Simulation summary

When orthorhombic SnSi₂ (No. 44) is calculated with DFT (r2SCAN), the hole effective mass (harmonic mean over directions) is 0.152 m_0.

When orthorhombic Pb₂ZrTiO₆ (No. 25) is calculated with BLYP (remark: doubtful: it relaxed to a cell whose proportions differ from the given one's by over 8%), the electron effective mass m* is 1.33 m_0.

We ran DFT-PBE on cubic NaBaZrBiO₆ (No. 216) (ε_biax = +1.2% in the (001) plane) (remark: doubtful) and found that its hole effective mass (harmonic mean over directions) is 1.507 m_0.

We ran DFT (LDA) on monoclinic NbPtS₂Se₂ (No. 10) (using the VPtS₂Se₂ cell parameters) and found that its near-Fermi-level density of states (DOS, window half-width ≈ 0.2 eV) is 0.663 states/eV per atom.

We ran rigid-ion Morse (force field) on wurtzite MgO (P63mc) (-2.4% uniaxial strain along [1-100], other dimensions held) and found that its elastic strain energy is 3.766 meV atom⁻¹ and its applied uniaxial stress (σ > 0 for tension) is -4.196 GPa.

We ran rSCAN on In2TeSe (P63mc) and found that its electron effective mass m* is 0.10 m_0.

When rhombohedral ZnSiO₃ (No. 155) (ε_biax = +2% in the (0001) plane) is calculated with GW (G0W0@PBE), the computed lowest direct bandgap is 5.612 eV.

When orthorhombic ZrSi₂O₆ (No. 21) (under 3 GPa pressure) is calculated with DFT-PBEsol, the electron effective mass m* is 0.59 m_0.